Q: What does evGW0@PBEsol give for C10H6F6N2O2 (P-1)?
A: The computed band gap is 5.73 eV.

Q: What does PBEsol give for In<sub>4</sub>CoMn<sub>3</sub> (P4/mmm, No. 123)?
A: The computed band gap is 0.00 eV.

Q: What does HSEsol give for D022 vanadium trialuminide (+3.6% [100]/[001] shear strain)?
A: The computed band gap is 0.00 eV.

Task: estimate the HSE06 result for Mg5SSe4 (Immm).
Answer: computed band gap 2.69 eV

Q: What does r²SCAN+D3(BJ) give for SnHf<sub>2</sub>S<sub>5</sub>Te (P3m1, No. 156) ((0001) in-plane biaxial strain of +1.5%)?
A: The computed band gap is 0.00 eV.

Q: What does PBEsol give for monoclinic CaMnCl4 (No. 10)?
A: The computed band gap is 1.97 eV.

Task: estimate the r²SCAN result for PtNiOCl<sub>2</sub> (C2/c, No. 15) (remark: doubtful).
Answer: computed band gap 0.70 eV

Task: estimate the mBEEF result for Si3GeSn2 (P3m1).
Answer: computed band gap 0.00 eV

Q: What does HSE06 give for tetragonal Cs3TaO4 (No. 121)?
A: The computed band gap is 4.48 eV.

Q: What does PBE0 give for AgCs<sub>2</sub>SbF<sub>6</sub> (Fm-3m, No. 225) (at the lattice parameters of Cs<sub>2</sub>KSbF<sub>6</sub>)?
A: The computed band gap is 4.31 eV.

Q: What does PBEsol give for BiPd<sub>8</sub>Mg<sub>6</sub>As (P2/m, No. 10)?
A: The computed band gap is 0.00 eV.

Task: estimate the HSE12s+SOC result for C<sub>11</sub>H<sub>12</sub>FIN<sub>4</sub>O<sub>3</sub> (P1, No. 1) (at a pressure of 1 GPa).
Answer: computed band gap 3.77 eV

Q: What does HSE06 give for Gd2S2Te (P-3m1)?
A: The computed band gap is 2.12 eV.

Q: What does PBEsol+SOC give for NiCuAl4 (P3m1)?
A: The computed band gap is 0.00 eV.

Task: estimate the r²SCAN result for NaICl<sub>2</sub> (P6<sub>3</sub>/mmc, No. 194).
Answer: computed band gap 1.58 eV

Q: What does HSE06 give for Rh<sub>3</sub>P<sub>2</sub> (P-4m2, No. 115)?
A: The computed band gap is 0.00 eV.

Q: What does PBEsol+DMFT give for MnBaAs (P4/nmm, No. 129) (at the lattice parameters of BaMnP)?
A: The computed band gap is 0.00 eV.

Task: estimate the SOGGA result for oxygen (P4<sub>2</sub>/mnm, No. 136) (at a pressure of 4 GPa).
Answer: computed band gap 0.23 eV

Q: What does r²SCAN give for InNbO4 (P2/c) (-0.8% uniaxial strain along [100])?
A: The computed band gap is 3.77 eV.

Task: estimate the PBEsol result for V3CoNi2Si3 (P3m1).
Answer: computed band gap 0.00 eV

Task: estimate the SCAN result for AgLa<sub>4</sub>Mg<sub>3</sub> (P4/mmm, No. 123).
Answer: computed band gap 0.00 eV

Task: estimate the PBEsol+SOC result for Al<sub>3</sub>Ru<sub>3</sub>NbTi (Pmm2, No. 25).
Answer: computed band gap 0.00 eV

Task: estimate the r²SCAN result for Co<sub>2</sub>Mn<sub>13</sub> (C2/m, No. 12) (at a pressure of 7.5 GPa) (remark: doubtful).
Answer: computed band gap 0.00 eV

Task: estimate the HSE06+D3 result for CF<sub>5</sub>NS<sub>2</sub> (P-1, No. 2) ((100) in-plane biaxial strain of +1%).
Answer: computed band gap 4.77 eV